First-principles data

- surface-hydroxylated m-HfO2(001) (7.6 OH_br/nm²), F atom (bonded to Hf of the surface) of reacted ClF3 (split into ClF2 (on Hf and O) and F (on Hf)), coverage 0.95 per nm²: HSE06 ΔSCF on r²SCAN+rVV10 geometries (remark: not checked against measurements; other products may be lower) ΔBE F 1s vs. gaseous ClF3 reference averaged over 3 F atoms bonded to Cl -4.52 eV
- bare β-Si3N4(0001), F atom (bonded to C; F-C 1.33 Å; one of 6 alike) of intact adsorbed octafluorocyclobutane, coverage 0.67 per nm²: PBEsol ΔSCF on r²SCAN+rVV10 geometries (remark: not checked against measurements; the surface is metastable, as it has a lower form; at best metastable, as a reacted form is lower; less sure, as electrons probably drifted into a level that the hole pulls down) F 1s core-level shift (CLS) from the line of F bound to C in gas-phase C4F8 -0.16 eV
- Ir(111)-(2×2)-O (θ = 1/4, fcc sites), F atom (bonded to Ta, and to Ir of the surface; one of 2 alike) of intact adsorbed TaF5, coverage 0.98 per nm²: RPBE ΔSCF on r²SCAN+rVV10 geometries (remark: not checked against measurements; a bond of the surface opens) ΔE_B(F 1s) + Φ(adsorbate-free surface), relative to the average over 5 F bonded to Ta in gaseous TaF5 -3.82 eV
- bare hexagonal La2O3(0001), F atom (bonded to 3 La of the surface; F-surface La 2.51 to 2.62 Å; one of 2 alike) of reacted hexafluorobutadiene (split into 3 × F (on La) and C4F3 (on La and O)), coverage 0.83 per nm²: HSE06 ΔSCF on r²SCAN+rVV10 geometries (remark: not checked against measurements; other products may be lower; a little less sure, as it converged slowly) core-level F 1s binding-energy shift (relative to F bonded to C in gaseous C4F6, a weighted mean over 6 such atoms) -6.23 eV
- RuAl(110) (clean surface), F atom (bonded to Ta, and to Al of the surface) of intact adsorbed TaF5, coverage 1.00 per nm²: RPBE ΔSCF on r²SCAN+rVV10 geometries (remark: not checked against measurements) ΔE_B(F 1s) + Φ(adsorbate-free surface), relative to the average over 5 F bonded to Ta in gaseous TaF5 -3.66 eV
- gaseous aluminium trifluoride (AlF3), F atom (bonded to Al; one of 3 alike), isolated molecule: all-electron r²SCAN ΔSCF on r²SCAN+rVV10 geometries (remark: its lab check passed, but lacked some of these elements) F 1s core-level shift (CLS) from the line of F bound to H in gas-phase HF -1.18 eV
- clean c-TaN(100) with a distorted structure, F atom (bonded to Ta of the surface; one of 2 alike) of reacted CF2 (split into C (on N and Ta) and 2 × F (on Ta)), coverage 0.65 per nm²: PBEsol ΔSCF on r²SCAN+rVV10 geometries (remark: not checked against measurements; the thin slab distorts; the surface is metastable, as it has a lower form; the slab is probably too thin, so it may be 0.4 eV off; other products may be lower) BE(F 1s) + Φ(adsorbate-free surface) − BE(F 1s, F bonded to C in CF2 gas) -7.80 eV
- a-Al2O3 functionalized with OH at 7.2 groups/nm², F atom (in HF, which has no bond to the surface; bonded to H; donating an H bond to O) of reacted SF4 (split into F2OS (with O from the slab, with no bond to the surface), HF (with H from the slab, with no bond to the surface) and F (on Al)), coverage 0.90 per nm²: HSE06 ΔSCF on r²SCAN+rVV10 geometries (remark: not checked against measurements; one small patch, and a learned potential made the glass; the surface is metastable, as it has a lower form; other products may be lower) ΔBE F 1s vs. gaseous SF4 reference averaged over 4 F atoms bonded to S -3.26 eV
- (100)-oriented Si0.5Ge0.5 with a bare surface (tilted dimers, p(2×2) superstructure), F atom (bonded to Si of the surface; one of 2 alike) of reacted SF6 (split into F3S (on Ge), F (on Ge) and 2 × F (on Si)), coverage 0.82 per nm²: PBEsol ΔSCF on r²SCAN+rVV10 geometries (remark: not checked against measurements; one random arrangement of the alloy; other products may be lower) F 1s core-level shift (CLS) from the line of F bound to S in gas-phase SF6 -4.57 eV
- clean wz-ZnO(10-10) surface, F atom (in ClF2; bonded to Cl) of reacted ClF3 (split into ClF2 (on O and Zn) and F (on Zn)), coverage 0.75 per nm²: PBEsol ΔSCF on r²SCAN+rVV10 geometries (remark: not checked against measurements; other products may be lower; less sure, as electrons probably drifted into a level that the hole pulls down) ΔBE F 1s vs. gaseous ClF3 reference averaged over 3 F atoms bonded to Cl -2.99 eV
- ZrO2(-111) (monoclinic, clean surface), F atom (bonded to C, and to Zr of the surface; F-C 1.44 Å, F-surface Zr 2.56 Å; one of 2 alike) of intact adsorbed hexafluorobutadiene, coverage 0.75 per nm²: HSE06 ΔSCF on r²SCAN+rVV10 geometries (remark: not checked against measurements; at best metastable, as a reacted form is lower) ΔBE F 1s vs. gaseous C4F6 reference averaged over 2 F atoms bonded to C -2.51 eV
- a-InGaZnO4 functionalized with OH at 6.9 groups/nm², F atom (in a molecule with no bond to the surface; bonded to Cl; accepting an H bond from O; one of 2 alike) of intact adsorbed ClF3, coverage 0.86 per nm²: HSE06 ΔSCF on r²SCAN+rVV10 geometries (remark: not checked against measurements; one small patch, and a learned potential made the glass; the surface is metastable, as it has a lower form; at best metastable, as a reacted form is lower; less sure, as electrons probably drifted into a level that the hole pulls down; a charge-transfer final state, so the main line may lie higher) ΔBE F 1s vs. gaseous ClF3 reference averaged over 2 F atoms bonded to Cl -2.99 eV
- (NH2 + H)/Si(100)-(2×1) (one pair per dimer, all NH2 on one side of the row), F atom (in F4S, which has no bond to the surface; bonded to S; accepting an H bond from N; one of 2 alike) of reacted SF6 (split into F4S (with no bond to the surface) and 2 × F (on Si)), coverage 0.85 per nm²: r²SCAN ΔSCF on r²SCAN+rVV10 geometries (remark: not checked against measurements; other products may be lower) F 1s core-level shift (CLS) from the line of F bound to S in gas-phase SF6 -4.55 eV, initial-state component of the F 1s binding energy shift with respect to F bound to S in gaseous SF6 -2.25 eV, final-state component ΔE_final of the F 1s shift from F bonded to S in SF6 gas -2.30 eV
- bare Ta(110), F atom (bonded to 3 Ta of the surface; one of 2 alike) of reacted MoF6 (split into F4Mo (on Ta) and 2 × F (on Ta)), coverage 0.81 per nm²: r²SCAN ΔSCF on r²SCAN+rVV10 geometries (remark: not checked against measurements; other products may be lower) BE(F 1s) + Φ(adsorbate-free surface) − BE(F 1s, F bonded to Mo in MoF6 gas) -2.97 eV, F 1s BE shift, initial-state part (adsorbate-free surface WF added, reference: F bonded to Mo in gas-phase MoF6) -0.25 eV, electronic relaxation part of the work-function-corrected fluorine 1s XPS shift vs. F attached to Mo in MoF6 vapour (Φ of the adsorbate-free surface added) -2.72 eV
- rutile germanium dioxide, Al_Ge-F_O pair, charge 0, atom: F with 1 Al at 1.94 Å, 2 Ge at 2.01 to 2.08 Å and 1 O at 2.40 Å, part of the defect: HSE06 ΔSCF on r²SCAN geometries (remark: such values missed their lab check, which had only other elements) F 1s core-level binding energy shift relative to substitutional F on the O site in charge state +1 -0.40 eV
- silylated SiO2 (α-cristobalite, (101) face) with 2.4 –OSi(CH₃)₃ and 2.4 residual OH per nm², F atom (in F3S; bonded to S; F-S 1.59 Å) of reacted SF4 (split into CH3F3S (with CH3 from the slab, with no bond to the surface) and F (on Si)), coverage 0.61 per nm²: HSE06 ΔSCF on r²SCAN+rVV10 geometries (remark: not checked against measurements; one of several forms of this termination; other products may be lower) ΔBE F 1s vs. gaseous SF4 reference averaged over 4 F atoms bonded to S -1.53 eV
- cubic scandium oxide, F_O-Mg_Sc pair, charge 0, on the Sc site with 6 O at 2.12 Å, atom: F with 3 Sc at 2.17 to 2.28 Å, 1 Mg at 2.20 Å and 5 O at 2.68 to 2.76 Å, part of the defect: PBEsol ΔSCF on r²SCAN geometries (remark: such values missed their lab check, which had only other elements) F 1s core-level binding energy shift relative to substitutional F on the O site in charge state +1 -0.42 eV
- clean (100) surface of copper, F atom (bonded to C; one of 6 alike) of intact adsorbed hexafluoroacetylacetone (enol), coverage 0.99 per nm²: r²SCAN ΔSCF on r²SCAN+rVV10 geometries (remark: not checked against measurements) core-level F 1s binding-energy shift (relative to F bonded to C in gaseous Hhfac, a mean over 6 such atoms, after adding the adsorbate-free surface's work function) -2.63 eV, initial-state part of the F 1s shift (relative to F bonded to C in gaseous Hhfac, a mean over 6 such atoms, after adding the adsorbate-free surface's work function) -0.46 eV, final-state (screening) part of the F 1s shift (relative to F bonded to C in gaseous Hhfac, a mean over 6 such atoms, after adding the adsorbate-free surface's work function) -2.17 eV
- bare InAs(110), F atom (bonded to In of the surface) of the adsorbed product of the step WF6 → WF5* + F*, coverage 0.64 per nm²: PBEsol ΔSCF on r²SCAN+rVV10 geometries (remark: not checked against measurements; the product may have lower forms) F 1s core-level shift (CLS) from the line of F bound to W in gas-phase WF6 -6.03 eV
- TiN(100) (clean surface), F atom (in C4F5; bonded to C, and to Ti of the surface) of reacted hexafluorobutadiene (split into C4F5 (on Ti) and F (on Ti)), coverage 0.86 per nm²: RPBE ΔSCF on r²SCAN+rVV10 geometries (remark: not checked against measurements; other products may be lower) E_B(F 1s) plus adsorbate-free surface work function, minus E_B of F bonded to C in gaseous C4F6 (F–C 1.35 Å) -3.55 eV
- AlN(10-10) (clean surface), F atom (in F4Mo; bonded to Mo, and to Al of the surface; F-Mo 2.24 Å, F-surface Al 1.78 Å) of reacted MoF6 (split into F4Mo (on Al and N) and 2 × F (on Al)), coverage 1.08 per nm²: HSE06 ΔSCF on r²SCAN+rVV10 geometries (remark: not checked against measurements; other products may be lower) F 1s core-level shift (CLS) from the line of F bound to Mo in gas-phase MoF6 -2.87 eV
- GaAs(110) (clean surface), F atom (in F3S, which has no bond to the surface; bonded to S; F-S 1.57 Å; one of 2 alike) of reacted SF6 (split into F3S (with no bond to the surface) and 3 × F (on Ga)), coverage 0.74 per nm²: r²SCAN ΔSCF on r²SCAN+rVV10 geometries (remark: not checked against measurements; other products may be lower; less sure, as electrons probably drifted into a level that the hole pulls down) F 1s core-level shift (CLS) from the line of F bound to S in gas-phase SF6 -1.83 eV, final-state component ΔE_final of the F 1s shift from F bonded to S in SF6 gas -2.73 eV